Computed values

HSE06 hybrid DFT run on α-YSF (P4/nmm, tetragonal), (100) surface plane, 20.5 Å thin film finished: mean NN distance = 2.514 angstrom, slab thickness between the outermost nuclei = 20.65 angstrom, closest atom–atom distance = 2.199 angstrom
r2SCAN meta-GGA run on tetragonal TaAu₄ (I4/mmm, tetragonal), (110) surface plane, 4.1 Å thin film finished: mean NN distance = 2.816 angstrom, slab thickness between the outermost nuclei = 2.200 angstrom, closest atom–atom distance = 2.739 angstrom
r2SCAN meta-GGA run on tetragonal Ta₅Sb₄ (I4/m, tetragonal), (001) surface plane, 5.3 Å thin film finished: mean NN distance = 2.738 angstrom, slab thickness between the outermost nuclei = 4.294 angstrom, closest atom–atom distance = 2.629 angstrom
r2SCAN meta-GGA run on Nb4AlB (P4/mcc), (101) surface, 7.7 Å film finished: mean NN distance = 2.360 angstrom, slab thickness between the outermost nuclei = 6.464 angstrom, closest atom–atom distance = 1.950 angstrom
DFT (PBEsol) run on Mg₂PtAg₃O₆, (010) film, ~14 Å thick ({11-20} of the parent hexagonal lattice), outermost Mg replaced by Ca finished: mean NN distance = 2.019 angstrom, thickness between the outermost atoms = 12.55 angstrom, minimum distance d_min from a substitution site to any atom in the rest of the slab = 2.200 angstrom
DFT (PBEsol) run on trigonal Ho₂CF₂ (P3̄m1, trigonal), (112̄0) surface plane, 7.2 Å thin film finished: mean NN distance = 2.247 angstrom, slab thickness between the outermost nuclei = 5.533 angstrom, closest atom–atom distance = 2.185 angstrom
r2SCAN meta-GGA run on hexagonal Cu₃Sn (P6₃/mmc, hexagonal), (112̄0) surface plane, 8.2 Å thin film finished: mean NN distance = 2.511 angstrom, slab thickness between the outermost nuclei = 7.422 angstrom, closest atom–atom distance = 2.423 angstrom
DFT (PBEsol) run on FeBi2 (I4/mcm), (101) surface, 10.9 Å film finished: mean NN distance = 2.650 angstrom, slab thickness between the outermost nuclei = 9.226 angstrom, closest atom–atom distance = 2.423 angstrom
r2SCAN meta-GGA run on tetragonal La₄YCu₅ (P4/mmm, tetragonal), (110) surface plane, 7.5 Å thin film (remark: doubtful: the cells may differ in a second way, such as a distortion that only some of them made, so their differences needn't come from the stated change) finished: mean NN distance = 2.981 angstrom
r2SCAN meta-GGA run on tetragonal ScHfCoZn (P4mm, tetragonal), (110) surface plane, 9.0 Å thin film finished: mean NN distance = 2.666 angstrom, slab thickness between the outermost nuclei = 7.045 angstrom, closest atom–atom distance = 2.508 angstrom
DFT (PBEsol) run on Sc4Ni2GaGe4 (C2/m), (110) surface, 7.6 Å film finished: mean NN distance = 2.484 angstrom, slab thickness between the outermost nuclei = 6.519 angstrom, closest atom–atom distance = 2.280 angstrom
DFT (PBEsol) run on Ba4CaZn, (101) film, about 8 Å thick (on the ordered crystal's own axes), with La for the outermost Ba finished: mean NN distance = 3.442 angstrom, thickness between the outermost atoms = 7.460 angstrom, minimum distance d_min from a substitution site to any atom in the rest of the slab = 3.561 angstrom